When NaAgMoO4 (space group No. 74) is calculated with r²SCAN, the magnetization M is 0.00 μ_B/atom.
When Rb2BeMnO4 (space group No. 5) is calculated with GGA-PBE, the magnetization M is 0.38 μ_B/atom.
When La2Rh3IrSi4 (space group Ibam) is calculated with GGA-PBEsol, the magnetization M is 0.00 μ_B/atom.
We ran GGA-PBE on TaNiP (space group No. 62) and found that its magnetization M is 0.00 μ_B/atom.
When BaBe3O4 (space group No. 190) is calculated with r²SCAN, the magnetization M is 0.00 μ_B/atom.
When cesium nickel chloride (space group No. 194) is calculated with r2SCAN+U+rVV10, the magnetization M is 0.00 μ_B/atom.
We ran r²SCAN on LaMgPTe (space group No. 186) and found that its magnetization M is 0.00 μ_B/atom.
When BaY2MgO5 (space group No. 71) is calculated with r²SCAN, the magnetization M is 0.00 μ_B/atom.
We ran r2SCAN0 on Cs2NaAcCl6 (space group No. 225) and found that its magnetization M is 0.00 μ_B/atom.
We ran r²SCAN on Lu3PbB (space group No. 221) and found that its magnetization M is 0.00 μ_B/atom.
When U2Sb (space group Pnma) is calculated with r²SCAN, the magnetization M is 0.92 μ_B/atom.
We ran r2SCAN+rVV10 on LiScSe2 (space group No. 227) and found that its magnetization M is 0.00 μ_B/atom.